[rev-vdW-DF2] W diffusion along the coincidence interface of Ru(0001) with two sheets of graphene, matched at 13:16 surface cells, rotated by 13.9°, graphene strained by -1% and -1% (remark: the same calculation in r2SCAN missed its lab check; an idealized interface): migration energy of the substitutional tungsten–ruthenium vacancy complex along [2-1-10] = 2.49 eV, migration energy of the substitutional tungsten–ruthenium vacancy complex along [01-10] = 2.49 eV
[RPBE] W diffusion along the coincidence interface of Ru(0001) with Al-terminated α-Al2O3(0001), matched at 3:1 surface cells, rotated by 30°, Al2O3 strained by -1.6% and -1.6% (remark: the same calculation in r2SCAN missed its lab check; an idealized interface; not relaxed in its magnetic state; the cell's two interfaces act on each other across the thin layer): migration energy of the substitutional tungsten–ruthenium vacancy complex along [2-1-10] = 2.23 eV, migration energy of the substitutional tungsten–ruthenium vacancy complex along [01-10] = 2.23 eV
[DFT (PBEsol)] W diffusion along the Ru(0001)/Ti-terminated TiN(111) coincidence interface, matched at 16:13 surface cells, rotated by 13.9°, TiN strained by 0.3% and 0.3% (remark: the same calculation in r2SCAN missed its lab check; an idealized interface): migration energy of the substitutional tungsten–ruthenium vacancy complex along [2-1-10] = 2.79 eV, migration energy of the substitutional tungsten–ruthenium vacancy complex along [01-10] = 2.79 eV